At the MACE-MPA-0 (machine-learned potential) level, TaSbRh6 (space group P4/mmm) (-2.4% uniaxial deformation along [110]) shows a strain energy per atom of 9.745 meV atom⁻¹ and an axial stress under uniaxial loading (tensile positive) of -8.895 GPa.
According to DFT-PBEsol, Ni2Au3CuSn6 (space group P-31m) (biaxial ε∥ = -0.5%, (0001) plane) has a strain energy per atom of 0.537 meV atom⁻¹ and a half-trace of the in-plane stress tensor (compression negative) of -0.767 GPa.
According to r2SCAN+D3(BJ), C6H18AlCl3N2 (space group Pnma) (uniaxial [100] strain of +2%, laterally clamped) has a strain energy per atom of 0.135 meV atom⁻¹ and an axial stress under uniaxial loading (tensile positive) of 0.187 GPa.
At the DFT-r2SCAN level, CdHg3S4 (space group R3m) (+2.4% uniaxial deformation along [1-100]) shows a strain energy per atom of 2.034 meV atom⁻¹ and an axial stress under uniaxial loading (tensile positive) of 1.106 GPa.
According to PET-OMat-S (machine-learned potential), L10 NiPt (space group P4/mmm) (strained +4.5% in shear between [001] and [100]) has a strain energy per atom of 9.415 meV atom⁻¹ and a shear stress component of 5.046 GPa.
At the MACE-MPA-0 (machine-learned potential) level, AgCuPS4 (space group I-4) (biaxial ε∥ = +1.5%, (001) plane) shows a strain energy per atom of 0.441 meV atom⁻¹ and a half-trace of the in-plane stress tensor (compression negative) of 0.191 GPa.
At the DFT-PBEsol level, a two-dimensional crystal of SnZnSe2 (+1.2% in-plane biaxial strain) shows a strain energy per atom of 2.036 meV atom⁻¹ and a mean normal membrane stress (tension positive) of 0.890 N/m.
At the BLYP level, Fe5Si (space group P-62m) (+0.5% biaxial strain in the (0001) plane) (remark: doubtful) shows a strain energy per atom of 0.650 meV atom⁻¹ and a half-trace of the in-plane stress tensor (compression negative) of 1.263 GPa.
At the SevenNet-l3i5 (machine-learned potential) level, NiCu4Al2 (space group R-3m) (+2.4% uniaxial strain along [11-20]) shows a strain energy per atom of 1.960 meV atom⁻¹ and an axial stress under uniaxial loading (tensile positive) of 1.938 GPa.
According to MACE-MPA-0 (machine-learned potential), La6Al2NO (space group Fm-3m) (biaxial ε∥ = -2%, (110) plane) has a strain energy per atom of 7.907 meV atom⁻¹ and a half-trace of the in-plane stress tensor (compression negative) of -2.515 GPa.
According to DFT-HSE06, Mo3Te4 (space group R-3) (uniaxial [0001] strain of +2%, laterally clamped) has a strain energy per atom of 1.366 meV atom⁻¹ and an axial stress under uniaxial loading (tensile positive) of 0.929 GPa.
At the r2SCAN+rVV10 level, Zr4N2O5 (space group I4cm) (-1% biaxial strain in the (110) plane) shows a strain energy per atom of 3.093 meV atom⁻¹ and a half-trace of the in-plane stress tensor (compression negative) of -4.228 GPa.
According to SevenNet-0 (machine-learned potential), Fe2Sb3 (space group R-3c) (biaxial ε∥ = -1.5%, (0001) plane) (remark: doubtful: it relaxed to a cell whose proportions differ from the given one's by over 8%) has a strain energy per atom of 1.606 meV atom⁻¹ and a half-trace of the in-plane stress tensor (compression negative) of -0.778 GPa.
According to DFT-r2SCAN, C40 CrSi2 (space group P6222) (-1.5% biaxial strain in the (0001) plane) has a strain energy per atom of 8.064 meV atom⁻¹ and a half-trace of the in-plane stress tensor (compression negative) of -7.675 GPa.
At the MEAM (force field) level, CoV (space group Pm-3m) (-0.5% uniaxial strain along [110]) shows a strain energy per atom of 0.203 meV atom⁻¹ and an axial stress under uniaxial loading (tensile positive) of -1.148 GPa.
At the rVV10 level, C6H18N8O6S2 (space group P-1) (-3.6% biaxial strain in the (001) plane, other dimensions held) shows a strain energy per atom of 4.458 meV atom⁻¹ and a half-trace of the in-plane stress tensor (compression negative) of -2.476 GPa.
At the AM05 level, rock salt barium monoxide (strained +4.5% in shear between [001] and [110]) shows a strain energy per atom of 4.840 meV atom⁻¹ and a shear stress component of 1.632 GPa.
At the PET-MAD-S 1.6 (machine-learned potential) level, Li2MgSiS4 (space group I-4) (+2% equibiaxial strain in (001), other strain components zero) shows a strain energy per atom of 4.256 meV atom⁻¹ and a half-trace of the in-plane stress tensor (compression negative) of 1.608 GPa.
At the DFT-r2SCAN level, Mg2Ge2P3As (space group Pm) (-2% uniaxial deformation along [001]) shows a strain energy per atom of 2.252 meV atom⁻¹ and an axial stress under uniaxial loading (tensile positive) of -1.544 GPa.
At the DFT-PBEsol level, HgGa4As4S (space group R3m) (+2.4% equibiaxial strain in (10-10), other strain components zero) shows a strain energy per atom of 12.43 meV atom⁻¹ and a half-trace of the in-plane stress tensor (compression negative) of 3.530 GPa.
According to r2SCAN+D3(BJ), carbon subsulfide (space group Cmce) (strained +3% in shear between [100] and [010]) has a strain energy per atom of 0.178 meV atom⁻¹ and a shear stress component of 0.091 GPa.
At the rev-vdW-DF2 level, Ga2TeSe (space group P63mc) (-1.6% biaxial strain in the (0001) plane) shows a strain energy per atom of 4.377 meV atom⁻¹ and a half-trace of the in-plane stress tensor (compression negative) of -1.538 GPa.
According to SevenNet-0+D3(BJ) (machine-learned potential), B2S2O9 (space group C2) (+1.5% equibiaxial strain in (001), other strain components zero) has a strain energy per atom of 2.316 meV atom⁻¹ and a half-trace of the in-plane stress tensor (compression negative) of 2.202 GPa.
According to MACE-MPA-0 (machine-learned potential), Y3Ni2MnAl3 (space group P-62m) (biaxial ε∥ = -1.5%, (0001) plane) has a strain energy per atom of 1.759 meV atom⁻¹ and a half-trace of the in-plane stress tensor (compression negative) of -1.013 GPa.